With rev-vdW-DF2, we obtain for the band of the rock of CH3 bonded to N (the 3rd highest in wavenumber of 3 such; 2 modes per cell) at the reacting site after the step SiMe3(NMe2) → SiMe3* + NMe2* on Si(100)-p(2×2) (clean, buckled dimers) (1.2 nm² cell) (remark: not checked against measurements; the product may have lower forms) an infrared intensity (per cell, field normal to the surface) of 0.8 km/mol.
Calculations on the band of the Mo-O stretch of O bonded to Mo and Si (mixed with the Si-O stretch of O bonded to Mo and Si; one mode per cell) at the reacting site before the step O-MoCl4* + H2O + H2O → O-MoCl3(OH)* + HCl + H2O (earlier: MoCl5 binds at O-H and loses Cl as HCl) on (101)-oriented alpha-cristobalite SiO2 with 4.9 Q3 Si-OH surface sites per nm² (1.6 nm² cell) with PBEsol (remark: not checked against measurements) yield an infrared intensity (per cell, field normal to the surface) of 380 km/mol.